Mg_Hf–Nb_Hf in baddeleyite-type HfO2 (charge -2, spin 1/2, about C1 symmetry, nucleus: Nb with 7 O at 1.92 to 2.31 Å, part of the defect and with the most spin) was studied in HSE06 hybrid DFT (remark: not checked against measurements), where its CQ(⁹³Nb) equals 124 MHz and its asymmetry parameter of the electric-field-gradient (EFG) tensor equals 0.38.